Simulation summary

Formula	Symmetry	System	Method	Remark	Result
CdI2-type SnSe₂	-	ultrathin sheet, 4 monolayers	HSEsol	-	ionization potential 6.4 eV
(001)-oriented monoclinic GeSiO₄ surface	P2₁	d_slab = 21.1 Å	PBE+D3(BJ)	-	ionization potential 8.0 eV
(112̄0)-oriented trigonal GaIn₂P₂As surface	P3m1	d_slab = 8.2 Å	HSE03	-	calculated VBM–CBM gap 1.7 eV
trigonal InAl₇N₈	P3m1	-	DFT-LDA	doubtful: it includes the strain energy of another functional's geometry	formation energy per atom -1.5 eV/atom
cubic Ge₃N₄	I4̄3d	neutral point defect Hᵢ, 28 atoms per supercell	rVV10	-	calculated maximum bandgap in the neighbourhood of the Fermi energy 1.350 eV; calculated HOMO-LUMO energy gap ΔE_HL 0.000 eV
rutile GeO₂	P4₂/mnm	neutral point defect V(Ge), 24 atoms per supercell	DFT (PBEsol)	doubtful: the moment doesn't fit the electron count, so bands are partly filled on this k-mesh	net magnetic moment of the simulation cell (spin only) 3.657 μB; maximum atom-resolved spin moment 0.494 μB
tetragonal ZnCd₂MgTe₄	I4̄	-	DFT (PBEsol)	-	second-order elastic constant C33 54.99 GPa; second-order elastic constant C44 20.60 GPa; Poisson's ratio (Voigt–Reuss–Hill average) 0.338; aggregate compressional wave velocity V_P 3.421 km/s; S-wave velocity of the polycrystalline material 1.692 km/s; elastic-constant Debye temperature T_D 177.6 K
GeSi5	P-3m1	-	DFT (PBE)	-	cell length a 3.907 Å; lattice parameter c 19.09 Å
trigonal Mo₃WSe₂Te₆	P3m1	point defect Al(Mo) (site 1 of 3), 16.7% Al-doped	rVV10	-	cell length a 3.562 Å; lattice parameter c 27.95 Å; average of the 6 shortest interatomic distances from the doping site 2.697 Å; relative change in mean atomic volume 1.331 %
MoP4	C2/c	(001) surface, 5.4 Å film	DFT (PBE)	-	work function φ 5.0 eV
L1₁-ordered CuPt	-	neutral point defect V(Pt), Pt-rich limit, 32-atom supercell	DFT (PBE)	-	defect formation energy 1.8 eV
(100)-oriented tetragonal FeLiP surface	P4/nmm	d_slab = 7.3 Å	r2SCAN+rVV10	doubtful	calculated VBM–CBM gap 0.0 eV
(112̄0)-oriented trigonal Sn₃C₂Ge surface	P3m1	d_slab = 7.5 Å	DFT (r2SCAN)	-	ionization potential 4.6 eV
hexagonal Ca₄Cd₄AsP₃Cl₄	P6̄m2	-	DFT (PBE)	doubtful: the gap is so narrow that the bands may be inverted	direction-averaged hole mass m_h (harmonic mean) 0.060 m₀
trigonal MoNbS₃Se	P3m1	point defect P(S) (site 3 of 3), 1 of 12 replaced	rev-vdW-DF2	-	average DOS within approximately ±0.4 eV of the Fermi level 0.393 states/eV per atom
rhombohedral InYO₃	R32	point defect P(O) (site 1 of 2), 1 of 18 replaced	DFT (PBE)	-	cell length a 5.709 Å; lattice parameter c 15.94 Å; average of the 4 shortest interatomic distances from the doping site 2.792 Å; relative change in mean atomic volume 6.137 %
FeB-type HfSi	Pnma	-	DFT (PBEsol)	-	average DOS within approximately ±0.2 eV of the Fermi level 0.232 states/eV per atom
GeSb₂Se₄	-	neutral point defect V(Sb) (site 2 of 2) in a sheet, 28 atoms per supercell	DFT-LDA	doubtful	work function φ 6.0 eV
(100)-oriented tetragonal Mo₂Ti₂CN surface	I4̄m2	d_slab = 6.3 Å	DFT (PBEsol)	-	surface energy 2.2 J m-2
monoclinic BiSb₃Se₃Te₃	Cm	ultrathin sheet, 1 layer thick	r2SCAN+D3(BJ)	-	energy of cleavage 0.3 J m-2
(001)-oriented TiN surface	-	d_slab = 8.3 Å	MACE-MPA-0 (machine-learned potential)	-	surface energy 1.2 J m-2
Mo2S3Se	P21/m	sheet, 2 layers	optB88-vdW	doubtful	effective mass of electrons 0.62 m₀
tetragonal PdRu	P4/mmm	-	LAK	-	average DOS within approximately ±0.4 eV of the Fermi level 1.460 states/eV per atom; ħω_p (directional average) 7.423 eV; ab-plane unscreened plasma frequency 7.423 eV; Drude ħω_p (c-axis component) 7.425 eV; ρ_0λ averaged over transport directions 4.788 10⁻¹⁶ Ω m²; basal-plane ρλ 5.138 10⁻¹⁶ Ω m²
ZrSnS2Se2	P3m1	Sb substituting for Sn, 1 in 4	MACE-MPA-0+D3(BJ) (machine-learned potential)	-	energy of substitution 0.8 eV
InAlO2	P63/mmc	Pb substituting for In, 1 in 8	SevenNet-l3i5 (machine-learned potential)	-	energy of substitution 0.6 eV
monoclinic Mo₂W₂STe₇	Pm	-	PBE+D3(BJ)	-	cell length a 6.276 Å; b 3.421 Å; lattice parameter c 13.26 Å; density 8.718 g/cc; average nearest-neighbour interatomic distance 2.654 Å; conventional unit cell angle β 96.55 °
WSiO4	I41md	(110) surface, 8.7 Å film	DFT (PBE)	doubtful: it includes the strain energy of another functional's geometry	surface energy 0.5 J m-2
WMo	Imma	-	PET-OMat-S (machine-learned potential)	-	formation energy per atom 0.0 eV/atom
(001)-oriented monoclinic GeSi₂ surface	C2/c	slab thickness 16.2 Å, H-passivated	DFT (r2SCAN)	-	E_vac − E_CBM 3.7 eV
(100)-oriented orthorhombic GaIn₂AsSb₂ surface	Imm2	d_slab = 8.9 Å	DFT (PBE)	-	ionization potential 4.6 eV
(100)-oriented orthorhombic Ag₃PS₄ surface	Pmn2₁	d_slab = 11.3 Å	DFT (PBEsol)	-	E_vac − E_CBM 3.9 eV
PtSnTeSSe₂	-	neutral point defect Se(Pt) in a sheet, 36 atoms per supercell	DFT (PBE)	doubtful	E_vac − E_CBM 4.3 eV